Calculated properties

With r2SCAN meta-GGA, we obtain for Ni2AgSbTe2 [P63/mmc, #194] a crystal density of 8.21 g/cm3, an E_coh of 3.36 eV atom⁻¹ and a density of states at the Fermi energy of 0.458 per eV per atom.

Calculations on iron aluminate (FeAl2O4) [Pm, #6] with r2SCAN+U yield a crystal density of 4.26 g/cm3 and an energy above the convex hull of competing phases of 25 meV/atom. Experimentally, FeAl2O4 (spinel, Fd-3m) has a density of 4.21 g/cm³.

With r2SCAN+D4, we obtain for Y6GeTe5 [P-3m1, #164] a crystal density of 6.03 g/cm3, an energy above the convex hull of competing phases of 46 meV/atom and a density of states at the Fermi energy of 0.44 per eV per atom.

Calculations on Hg18GeS20 [P-42m] with r2SCAN+rVV10 yield a crystal density of 7.25 g/cm3, an energy above the convex hull of competing phases of 39 meV/atom and an E_coh of 2.24 eV atom⁻¹.